formula & space group & system & method & density of states within about 0.4 eV of the Fermi level [states/eV per atom] \\
\hline
CuTi$_3$Hf$_3$Te$_2$ & P$\bar{6}$2m & - & r²SCAN+SOC & 0.654 \\
NiLaCa$_2$Ba & P4/mmm & neutral $\mathrm{Va_{Ba}}$, 30-atom supercell & DFT (r2SCAN) & 0.920 \\